formula, space group, theory, electron effective mass m* [m_0]
Nb4Ir4Ga2BiSb, "I-4, #82", HSEsol, 0.27
MgCd3Se3S, "R3m, #160", r2SCAN meta-GGA, 0.15